Computed values

Within r2SCAN+rVV10, Tl₃AsSe₄ [Pnma] is found to have a calculated band gap of 0.9 eV.